At the r²SCAN level, a suspended (110)-oriented film, 1.35 nm in thickness, of W (Im-3m) (thickness 6 ML, temperature 300 K, current direction [1-1-1]) (remark: not checked against measurements) shows a ballistic conductance per width G/W at -0.2 eV relative to the Fermi level of 18.7 G₀/nm, a ballistic conductance per width G/W at -0.1 eV relative to the Fermi level of 18.4 G₀/nm, a ballistic conductance per width G/W at +0.1 eV relative to the Fermi level of 19.5 G₀/nm and a ballistic conductance per width G/W at +0.2 eV relative to the Fermi level of 21.3 G₀/nm.
At the PBEsol + non-self-consistent spin-orbit coupling on rescaled r2SCAN geometries level, a suspended (100)-oriented film, 0.77 nm in thickness, of Ir (Fm-3m) (4 atomic planes, ordered array of 6.7 Cl adatoms per nm² on the upper surface, at 300 K, current flow in the [001] direction) (remark: not checked against measurements) shows a ballistic conductance per unit width G/W of 13.4 G₀/nm, a ballistic Landauer conductance per cross-sectional area G/A of 1.35 ×10¹⁵ S/m², a ballistic G/A as a fraction of the bulk value of 0.694, a relative conductivity σ/σ_bulk (constant-τ approximation, same τ for both) of 0.382 and a ballistic conductance normalized to the clean-film value in the same crystallographic direction of 0.734.
According to RPBE on rescaled PBEsol geometries, a free-standing 2.26 nm thick (111) film of Pt (Fm-3m) (10 atomic layers, 300 K, current along [1-21]) (remark: not checked against measurements) has a ballistic conductance per unit width G/W of 51.2 G₀/nm, a ballistic Landauer conductance per cross-sectional area G/A of 1.72 ×10¹⁵ S/m², a ballistic G/A as a fraction of the bulk value of 0.843 and a relative conductivity σ/σ_bulk (constant-τ approximation, same τ for both) of 0.704.
At the PBEsol + non-self-consistent spin-orbit coupling on rescaled r2SCAN geometries level, a suspended (001)-oriented film, 1.18 nm in thickness, of NbAs (I4_1md) (non-symmetric slab, 8 layers of atoms, niobium-terminated upper face decorated with ordered oxygen adatoms (8.3 nm⁻²), at 300 K, current parallel to the less resistive <100> axis in the film plane) (remark: not checked against measurements) shows a ballistic conductance per unit width G/W of 5.32 G₀/nm, a ballistic Landauer conductance per cross-sectional area G/A of 0.353 ×10¹⁵ S/m², a ballistic G/A as a fraction of the bulk value of 7.60 and a relative conductivity σ/σ_bulk (constant-τ approximation, same τ for both) of 7.65.